1. a Ga vacancy near the interface of amorphous HfO2 on amorphous InGa3Zn2O8, 3.0 Å into the amorphous InGa3Zn2O8 from interface 1: HISS (remark: one site in one model; a metastable level in HSE06; the glass itself may hold the carrier; includes a wider rearrangement of the stack; the same calculation in HSE06 missed its lab check) E_t − E_v (0/-1), a-InGa3Zn2O8 2.87 eV
2. near-interfacial V_O in an amorphous Al2O3/InGa3Zn2O8 bilayer, both layers amorphous, layer: amorphous InGa3Zn2O8, distance from interface 2: 5.0 Å, bonded atoms: 2 Ga + 2 Zn: TASK (remark: one site in one model; a metastable level in HSE06; the glass itself may hold the carrier; not converged with the cell's size; a lower structure may be missing; the same calculation in HSE06 missed its lab check) E_t − E_v (+2/+1), a-InGa3Zn2O8 2.26 eV